Computed values

[r2SCAN on HSE06 geometries] α-quartz SiO2, point defect Cr_Si, charge 0, spin 1, about C2 symmetry, nucleus: Cr with 4 O at 1.74 Å, part of the defect and with the most spin (remark: transition-metal guests' couplings missed their lab check; the orbital term is left out, and may be large; in a test radical the isotropic part was over 25% off the all-electron value): anisotropic hyperfine constant b of ⁵³Cr (A∥ = a + 2b) = -0.42 MHz